Calculated properties

HISS predicts that a Si vacancy with added 2 H near the interface of pseudomorphic Si0.5Ge0.5 on Si(001) (distance from interface 1 into the Si: 3.4 Å) (remark: one site in one model; one charge is only metastable; the same calculation in HSE06 missed its lab check) has a trap energy E_T − E_V for the -1/-2 transition, with respect to the Si0.5Ge0.5 valence band of 1.06 eV.
HSE06 gives O_i near the SiO2/Si0.5Ge0.5(001) interface, Si0.5Ge0.5 strained to Si (Si0.5Ge0.5, 0.8 Å from interface 2, bonding to Si: 2 at charge 0, 2 at charge -2) (remark: one site in one model; one charge is only metastable; its rebonding leaves an atom further out short of a bond; its depth differs with its charge; this method missed its lab check) a trap energy E_T − E_V for the -1/-2 transition, with respect to the Si0.5Ge0.5 valence band of 0.84 eV, an E_c − E(-1/-2), Si0.5Ge0.5 of -0.10 eV, a Fermi level above the amorphous SiO2 VBM at which charge states -1 and -2 have equal formation energy of 5.52 eV and an energy from the -1/-2 transition level up to the amorphous SiO2 CBM of 1.96 eV.